Formula & Space group & Case & Method & Substitutional energy [eV] \\
\hline
Mg2AgF5 & Cmcm & point defect Cl(F) (site 3 of 3), 1 in 30 & HSE06 & 2.5 \\